formula; symmetry; case; theory; result
Sc4SiTe3; I4/mmm; -; MACE-MPA-0 (machine-learned potential); formation enthalpy -1.05 eV per atom
C3Nb2Ti(010); C2/m; 14.0 Å film; r²SCAN; near-Fermi-level density of states (DOS, window half-width ≈ 0.2 eV) 0.344 states/eV per atom
Ag3Pd3Cd2; Fmmm; -; SevenNet-l3i5 (machine-learned potential); "Voigt–Reuss–Hill shear modulus 29.31 GPa; VRH Young's modulus 80.67 GPa; highest zone-center phonon frequency of the computed cell 171.4 cm⁻¹; Poisson's ratio (Voigt–Reuss–Hill average) 0.376; longitudinal acoustic velocity (polycrystalline average) 3.783 km/s; shear sound speed (polycrystalline) 1.685 km/s"
CoTi2S4; C2/m; (100) surface, 11.0 Å film; r²SCAN; "near-Fermi-level density of states (DOS, window half-width ≈ 0.2 eV) 0.410 states/eV per atom; spin polarization near the Fermi level 42.96 %; maximum atom-resolved spin moment 1.598 μB"